Simulation summary

| crystal | symmetry | method | C44 [GPa] | Hill-averaged Poisson ratio | longitudinal sound velocity vl (polycrystalline) [km s⁻¹] | polycrystalline transverse sound velocity [km s⁻¹] | θD from the mean sound velocity [K] |
|---|---|---|---|---|---|---|---|
| Cu4 Sc3 Si2 | #189 | MACE-MPA-0 (machine-learned potential) | 72.65 | 0.265 | 5.890 | 3.332 | 441.4 |